First-principles data

## a-Nb2O5, reaction Nb-O + HF → Nb-F + H-O of one molecule with one Nb-O bond, scission of a representative 1.9 Å bond, with 6 O around the attacked niobium and 3 Nb around the leaving oxygen, whose other bonds lie 106° and 131° from it
r²SCAN+rVV10 results
remark: a learned potential made the glass; the attacked bond doesn't fully break
zero-point energy correction to the transition-state energy relative to the free gas and the empty glass: 0.01 eV
ZPE(products) − ZPE(free reactant molecule) − ZPE(empty glass): 0.12 eV

## bare (10-10) surface of wurtzite ZnO, etch step SF4(g) → F (on 2 Zn) + SF3 (on 1 O) (SF4 breaking its S-F bond), 1.34 nm² supercell
r²SCAN+rVV10 results
remark: the saddle covers only a later part of the step
zero-point vibrational energy (ZPVE) contribution to the transition state energy relative to isolated reactants: -0.01 eV